First-principles data

According to HSE06, HfNbPd (P4/nmm) (remark: doubtful: it includes the strain energy of another functional's geometry) has a ΔHf of -0.51 eV/atom.